DFT results

We ran DFT-HSE06 on orthorhombic Ba₄PI₃ (space group Cmmm) and found that its calculated band gap with SOC is 0.00 eV.
We ran DFT-r2SCAN on tetragonal PtAu₂Zn (space group P4/mmm) and found that its calculated band gap with SOC is 0.00 eV.
When tetragonal Sr₂Pt₄Bi₃Sb (space group P4̄m2) is calculated with DFT-HSE06, the calculated band gap with SOC is 0.00 eV.
We ran r2SCAN+rVV10 on AuSn2GeTe4 (space group P2/m) and found that its calculated band gap with SOC is 0.00 eV.
When orthorhombic TaNb₁₂Pd₃ (space group Pmmm) is calculated with DFT-r2SCAN, the calculated band gap with SOC is 0.00 eV.
We ran DFT-r2SCAN on tetragonal YHfRu₂ (space group P4/mmm) and found that its calculated band gap with SOC is 0.00 eV.
When trigonal Pu₂AsON (space group P3m1) is calculated with DFT-r2SCAN, the calculated band gap with SOC is 0.00 eV.
We ran DFT-r2SCAN on tetragonal RhPtAl₂ (space group I4/mmm) and found that its calculated band gap with SOC is 0.00 eV.